We ran PBEsol on GaAl6P7 (#160) (remark: doubtful: it includes the strain energy of another functional's geometry) and found that its formation energy is -0.5 eV atom⁻¹.
We ran rev-vdW-DF2 on Mo2SSeTe2 (P3m1) and found that its formation energy is -0.5 eV atom⁻¹.
We ran PBE on PbSnO2Se (#107) and found that its formation energy is -0.8 eV atom⁻¹.
We ran PBE on Ni3AgAl4 (#65) and found that its formation energy is -0.5 eV atom⁻¹.
We ran MACE-MPA-0 (machine-learned potential) on SnCSi2O8 (Imm2) and found that its formation energy is -1.8 eV atom⁻¹.
When Pb3SnTi2O9 (#123) is calculated with PW91 (remark: doubtful: it includes the strain energy of another functional's geometry), the formation energy is -2.0 eV atom⁻¹.
We ran PBE on GaScO3 (#167) and found that its formation energy is -2.6 eV atom⁻¹.
Experiment gives AlCu (C2/m) a formation enthalpy of -9.8 kcal/mol (298 K). When AlCu (#194) is calculated with PBE, the formation energy is 0.0 eV atom⁻¹.
We ran PET-OMat-S (machine-learned potential) on Zr2CoAg (Amm2) and found that its formation energy is -0.1 eV atom⁻¹.
We ran rev-vdW-DF2 on MoReSe4 (#187) and found that its formation energy is -0.4 eV atom⁻¹.
When KCu3MnS4 (#215) is calculated with MACE-MPA-0 (machine-learned potential), the formation energy is -0.5 eV atom⁻¹.
When AlTaO4 (#65) is calculated with r2SCAN, the formation energy is -3.2 eV atom⁻¹.
We ran r2SCAN+rVV10 on ZrSnSe4 (#10) (remark: doubtful: it includes the strain energy of another functional's geometry) and found that its formation energy is -0.9 eV atom⁻¹.
In the lab, TaN (phase not stated) shows a formation enthalpy of -251 kJ/mol (single crystal, 298 K). We ran PET-MAD-S 1.6 (machine-learned potential) on TaN (P63/mmc) and found that its formation energy is -1.1 eV atom⁻¹.
We ran rev-vdW-DF2 on PbSi4C3Ge2 (#160) and found that its formation energy is 0.1 eV atom⁻¹.
When LuDy2Fe4Ge4 (#71) is calculated with PBE, the formation energy is -0.5 eV atom⁻¹.